(101)-oriented alpha-cristobalite SiO2 with 4.9 Q3 Si-OH surface sites per nm², band of the O-H stretch of OH bonded to Si (2 modes per cell) at the reacting site after the step O-MoOCl3* + H → O-MoOCl2* + HCl (earlier: MoOCl4 binds at O-H and loses Cl as HCl), 1.6 nm² cell by PBEsol (remark: the product may have lower forms) → average length of the bonds undergoing the stretching vibration 0.979 angstrom